{"compound": "[SiO(H₂SiO₄)(OH)₂]²⁻ + H₄SiO₄ ⇌ [SiO(H₂SiO₄)(H₃SiO₄)(OH)]²⁻ + H₂O in water", "system": "ligand, in any protonation state: silicate", "method": "PBE0-D3(BJ)/SMD//B3LYP-D4 with no outer waters", "remark": "not checked against measurements, and ωB97M-V/SMD's mean absolute error on binding constants is 8.1 log units", "log_10 K (25 °C)": 7.9}
{"compound": "complexation of aqueous [Ti(C₂H₃O₂)(OH)₃(H₂O)] by C₂H₄O₂ to form [TiO(C₂H₃O₂)₂(H₂O)₂] with loss of H₂O", "system": "ligand, in any protonation state: acetate", "method": "DLPNO-CCSD(T)/CBS//B3LYP-D4 plus ωB97M-V/SMD solvation with no outer waters", "remark": "not checked against measurements, and ωB97M-V/SMD's mean absolute error on binding constants is 8.1 log units", "log_10 K (25 °C)": 9.8}
{"compound": "[Hf(OH)₂(H₂O)₆]²⁺ + C₄H₆O₆ = [Hf(C₄H₄O₆)(H₂O)₆]²⁺ + 2 H₂O (aqueous)", "system": "ligand, in any protonation state: L-tartrate", "method": "ωB97M-V/C-PCM//B3LYP-D4 with no outer waters", "remark": "not checked against measurements, and ωB97M-V/SMD's mean absolute error on binding constants is 8.1 log units", "log_10 K (25 °C)": 5.0}
{"compound": "[TaO(OH)₃(H₂O)₂](aq) + C₂H₂O₄ ⇌ [Ta(C₂O₄)(OH)₃(H₂O)](aq) + 2 H₂O", "system": "ligand, in any protonation state: oxalate", "method": "r2SCAN-D4/SMD//B3LYP-D4 with 12 explicit outer waters", "remark": "not checked against measurements, and ωB97M-V/SMD's mean absolute error on binding constants is 1.8 log units", "log_10 K (25 °C)": 6.0}
{"compound": "[MoO₂(O₂)₂]²⁻ + H₂O₂ ⇌ [MoO(O₂)₃]²⁻ + H₂O in water", "system": "ligand, in any protonation state: peroxide", "method": "r2SCAN-D4/SMD//B3LYP-D4 with 12 explicit outer waters", "remark": "not checked against measurements, and ωB97M-V/SMD's mean absolute error on binding constants is 1.8 log units", "log_10 K (25 °C)": 2.0}
{"compound": "aqueous-phase association [Ge(OH)₄] + H₃PO₄ ⇌ [Ge(H₂PO₄)(OH)₃(H₂O)]", "system": "ligand, in any protonation state: phosphate", "method": "ωB97M-V/C-PCM//B3LYP-D4 with no outer waters", "remark": "not checked against measurements, and ωB97M-V/SMD's mean absolute error on binding constants is 8.1 log units", "log_10 K (25 °C)": -1.8}
{"compound": "complexation of aqueous [ZrF₃(OH)(H₂O)₄] by HF to form [ZrF₄(H₂O)₄] with loss of H₂O", "method": "r2SCAN-D4/SMD//B3LYP-D4 with no outer waters", "remark": "not checked against measurements, and ωB97M-V/SMD's mean absolute error on binding constants is 8.1 log units", "log_10 K (25 °C)": 10.7}
{"compound": "the aqueous equilibrium [Ti(OH)4(H2O)2] + NH2OH ⇌ [Ti(NH2O)(OH)3(H2O)] + 2 H2O", "system": "ligand, in any protonation state: hydroxylamine", "method": "ωB97M-V/SMD//B3LYP-D4 with no outer waters", "remark": "not checked against measurements, and ωB97M-V/SMD's mean absolute error on binding constants is 8.1 log units", "log_10 K (25 °C)": 7.5, "ΔG°_rxn(25 °C) [kJ mol⁻¹]": -42.8}
{"compound": "complexation of aqueous [MoOF(OH)₂(H₂O)₂] by HF to form [MoOF₂(OH)(H₂O)₂] with loss of H₂O", "method": "ωB97M-V/SMD//B3LYP-D4 with 12 explicit outer waters", "remark": "not checked against measurements, and ωB97M-V/SMD's mean absolute error on binding constants is 1.8 log units", "log_10 K (25 °C)": 3.3, "ΔG°_rxn(25 °C) [kJ mol⁻¹]": -18.8}
{"compound": "[MoO₄]²⁻ + H₄SiO₄ ⇌ [MoO₃(H₂SiO₄)]²⁻ + H₂O in water", "system": "ligand, in any protonation state: silicate", "method": "PBE0-D3(BJ)/SMD//B3LYP-D4 with 12 explicit outer waters", "remark": "not checked against measurements, and ωB97M-V/SMD's mean absolute error on binding constants is 1.8 log units", "log_10 K (25 °C)": -5.0}
{"compound": "[Sn(OH)₆]²⁻ + H₄SiO₄ ⇌ [Sn(H₃SiO₄)(OH)₅]²⁻ + H₂O in water", "system": "ligand, in any protonation state: silicate", "method": "r2SCAN-D4/SMD//B3LYP-D4 with no outer waters", "remark": "not checked against measurements, and ωB97M-V/SMD's mean absolute error on binding constants is 8.1 log units", "log_10 K (25 °C)": 6.7}
{"compound": "complexation of aqueous [TaO(OH)₃(H₂O)₂] by HF to form [TaF(OH)₄(H₂O)] with loss of H₂O", "method": "ωB97M-V/SMD//B3LYP-D4 with 12 explicit outer waters", "remark": "not checked against measurements, and ωB97M-V/SMD's mean absolute error on binding constants is 1.8 log units", "log_10 K (25 °C)": 6.5, "ΔG°_rxn(25 °C) [kJ mol⁻¹]": -37.2}
{"compound": "the aqueous equilibrium [Mo(OH)4(H2O)2] + Cl⁻ + H⁺ ⇌ [MoCl(OH)3(H2O)2] + H2O", "method": "LC-ωPBE-D3(BJ)/SMD//B3LYP-D4 with no outer waters and a literature proton hydration energy", "remark": "not checked against measurements, and ωB97M-V/SMD's mean absolute error on binding constants is 8.1 log units", "log_10 K (25 °C)": 15.5}
{"compound": "complexation of aqueous [WO₂(OH)₂(H₂O)₂] by H₃PO₄ to form [WO₂(H₂PO₄)(OH)(H₂O)₂] with loss of H₂O", "system": "ligand, in any protonation state: phosphate", "method": "PBE0-D3(BJ)/SMD//B3LYP-D4 with no outer waters", "remark": "not checked against measurements, and ωB97M-V/SMD's mean absolute error on binding constants is 8.1 log units", "log_10 K (25 °C)": 2.9}
{"compound": "complexation of aqueous [B(OH)₃] by C₆H₈O₇ to form [B(C₆H₆O₇)(OH)(H₂O)] with loss of H₂O", "system": "ligand, in any protonation state: citrate", "method": "r2SCAN-D4/SMD//B3LYP-D4 with 12 explicit outer waters", "remark": "not checked against measurements, and ωB97M-V/SMD's mean absolute error on binding constants is 1.8 log units", "log_10 K (25 °C)": 1.4}
{"compound": "[Hf(OH)₆]²⁻ + H₃PO₄ ⇌ [Hf(HPO₄)(OH)₄(H₂O)]²⁻ + H₂O in water", "system": "ligand, in any protonation state: phosphate", "method": "r2SCAN-D4/SMD//B3LYP-D4 with 12 explicit outer waters", "remark": "not checked against measurements, and ωB97M-V/SMD's mean absolute error on binding constants is 1.8 log units; a structure keeps a stray imaginary mode", "log_10 K (25 °C)": 11.3}
{"compound": "the aqueous equilibrium [Sn(OH)4(H2O)2] + C2H4O2 ⇌ [Sn(C2H3O2)(OH)3(H2O)2] + H2O", "system": "ligand, in any protonation state: acetate", "method": "LC-ωPBE-D3(BJ)/SMD//B3LYP-D4 with no outer waters", "remark": "not checked against measurements, and ωB97M-V/SMD's mean absolute error on binding constants is 8.1 log units", "log_10 K (25 °C)": 2.2}
{"compound": "[Hf(OH)₄(H₂O)₂](aq) + C₃H₇NO₂ ⇌ [Hf(C₃H₆NO₂)(OH)₃(H₂O)](aq) + 2 H₂O", "system": "ligand, in any protonation state: β-alaninate", "method": "ωB97M-V/SMD//B3LYP-D4 with 12 explicit outer waters plus a DLPNO-CCSD(T) correction found without them", "remark": "not checked against measurements, and ωB97M-V/SMD's mean absolute error on binding constants is 1.8 log units", "log_10 K (25 °C)": 2.2}
{"compound": "[TaO(OH)₃(H₂O)₂](aq) + C₃H₆O₃ ⇌ [Ta(C₃H₄O₃)(OH)₃(H₂O)](aq) + 2 H₂O", "system": "ligand, in any protonation state: L-lactate", "method": "r2SCAN-D4/SMD//B3LYP-D4 with 12 explicit outer waters", "remark": "not checked against measurements, and ωB97M-V/SMD's mean absolute error on binding constants is 1.8 log units", "log_10 K (25 °C)": 8.5}
{"compound": "aqueous speciation reaction [MoOCl₂(H₂O)₃] + Cl⁻ + H⁺ = [MoCl₃(OH)(H₂O)₂] + H₂O", "method": "ωB97M-V/SMD//B3LYP-D4 with no outer waters and a literature proton hydration energy", "remark": "not checked against measurements, and ωB97M-V/SMD's mean absolute error on binding constants is 8.1 log units", "log_10 K (25 °C)": 2.0, "ΔG°_rxn(25 °C) [kJ mol⁻¹]": -11.4}
{"compound": "aqueous equilibrium [Ge(OH)5]⁻ + H3PO4 ⇌ [Ge(HPO4)(OH)3]⁻ + 2 H2O", "system": "ligand, in any protonation state: phosphate", "method": "PBE0-D3(BJ)/SMD//B3LYP-D4 with 12 explicit outer waters", "remark": "not checked against measurements, and ωB97M-V/SMD's mean absolute error on binding constants is 1.8 log units", "log_10 K (25 °C)": 4.6}
{"compound": "complexation of aqueous [Ge(C₃H₃O₄)(OH)₃] by C₃H₄O₄ to form [Ge(C₃H₂O₄)₂(H₂O)₂] with loss of H₂O", "system": "ligand, in any protonation state: malonate", "method": "LC-ωPBE-D3(BJ)/SMD//B3LYP-D4 with no outer waters", "remark": "not checked against measurements, and ωB97M-V/SMD's mean absolute error on binding constants is 8.1 log units", "log_10 K (25 °C)": -2.7}
{"compound": "the aqueous equilibrium [NbO(OH)3(H2O)2] + C4H6O6 ⇌ [Nb(C4H4O6)(OH)3(H2O)] + 2 H2O", "system": "ligand, in any protonation state: L-tartrate", "method": "PBE0-D3(BJ)/SMD//B3LYP-D4 with no outer waters", "remark": "not checked against measurements, and ωB97M-V/SMD's mean absolute error on binding constants is 8.1 log units", "log_10 K (25 °C)": 7.7}
{"compound": "aqueous speciation reaction [Pt(OH)₄(H₂O)₂] + Cl⁻ + H⁺ = [PtCl(OH)₃(H₂O)₂] + H₂O", "method": "r2SCAN-D4/SMD//B3LYP-D4 with no outer waters and a literature proton hydration energy", "remark": "not checked against measurements, and ωB97M-V/SMD's mean absolute error on binding constants is 8.1 log units", "log_10 K (25 °C)": 14.9}